Simulation summary

Task: estimate the rev-vdW-DF2 result for Mg in place of one Al atom 2.5 Å below the Al/Sc-terminated Al3Sc(111) surface.
Answer: vertical position of Mg above the clean surface's outermost atoms -2.47 angstrom, off-site relaxation distance of magnesium 0.04 angstrom, minimum Mg–Al interatomic distance 2.87 angstrom, minimum Mg–Sc interatomic distance 2.92 angstrom, net Bader charge of Mg 1.31 e and maximum host-atom displacement Δr_max 0.14 angstrom

Task: estimate the ωB97M-V//r2SCAN+rVV10 result for TiF4 adsorbed on hydroxylated monoclinic ZrO2(-111), with 4.5 bridging OH per nm² (coverage 0.75 per nm², intact) (remark: not checked against measurements; a bond of the surface opens).
Answer: adsorption energy E_ads (negative = exothermic) -3.13 eV

Task: estimate the transition-state theory on r2SCAN+rVV10 result for the reaction RuCpEt(CO)2 → Ru(C5H5)Et(CO)* + CO* (RuCpEt(CO)2 = dicarbonyl(cyclopentadienyl)(ethyl)ruthenium) on bare C54-TiSi2(001) (1.57 nm² cell, gas at 10 Pa) (remark: this method missed its lab check on sticking probabilities; a higher saddle may lie on the way; includes a rearrangement of the surface; other bonds change too; the adsorbed molecule has a nearly broken bond; the slab has a lower form).
Answer: log10 of the first-order pre-exponential factor for reaction of the adsorbed species in s⁻¹ at 250 °C 12.7 and log10 of the forward rate constant from the adsorbed state (s⁻¹) at 250 °C 11.2

Q: What does PW6B95-D3(BJ)//ωB97X-D3(BJ) give for an intermediate of the gas-phase reaction Al(CH3CH(CH3)O)(CH3)2 + SiH(OSiH3)3 → Al(Si(OSiH3)3)(CH3)2 + CH3CH(CH3)OH (singlet, whose only reacting bonds are the old Al-O and the new H-O; second reactant: a molecular model of a hydride; surface modeled: silica) (remark: not checked against measurements)?
A: The enthalpy at 298 K with respect to the infinitely separated reactants is 70.8 kJ/mol.